Simulation summary

Crystal, Space group, Functional, Remark, Highest phonon wavenumber at q = 0 (without LO–TO splitting) [cm-1]
orthorhombic Al₄NAs₃, Amm2, DFT-r2SCAN, without LO-TO splitting, 555
tetragonal ZrTi₂Ru₃ intermetallic, P4/mmm, DFT-HSE06, without LO-TO splitting, 377